Q: What does r2SCAN with semicore states give for an O atom (bonded to 1 In, 1 Ga and 1 Zn at 1.85 to 2.08 Å) in amorphous InGaZnO4 of low density (5.24 g/cm³) (defect-free, quenched sample 4) (remark: such values missed their lab check; a learned potential made the glass)?
A: The ¹⁷O quadrupole coupling constant (C_Q) is 5.47 MHz.